DFT results

compound, symmetry, system, theory, H2O adsorption energy (r2SCAN) [eV], NH3 adsorption energy (r2SCAN) [eV], r2SCAN adsorption energy difference (H2O minus NH3) [eV]
ZrIr7 intermetallic, "Fm-3m, cubic", (111) face, r2SCAN meta-GGA, -1.10, -1.41, 0.306
LiCu3Ru2O6, C2/m, (13-1) surface, r2SCAN meta-GGA, -0.91, -1.36, 0.449
RuIr7 intermetallic, "Fm-3m, cubic", (111) face, r2SCAN meta-GGA, -0.68, -1.28, 0.601
B2 ScCu, -, (110) face, r2SCAN meta-GGA, -1.08, -1.08, 0.004